Computed values

When zinc beryllium sulfide (ZnBeS<sub>2</sub>) (Pna2<sub>1</sub>) is calculated with DFT-r2SCAN, the hole mass (along a) is 0.88 m_e, the hole mass (along b) is 0.95 m_e and the hole mass (along c) is 1.6 m_e.